orthorhombic PbZrO3, Co_Pb defect, on the 4g site with 4 O neighbours at a mean 2.50 Å by r2SCAN => closest cobalt–oxygen distance, charge state +4 1.76 Å, Co displacement from the ideal lattice site, charge state +4 1.85 Å, closest cobalt–oxygen distance, charge state +3 1.81 Å, Co displacement from the ideal lattice site, charge state +3 1.88 Å, closest cobalt–oxygen distance, charge state +1 1.83 Å, Co displacement from the ideal lattice site, charge state +1 1.31 Å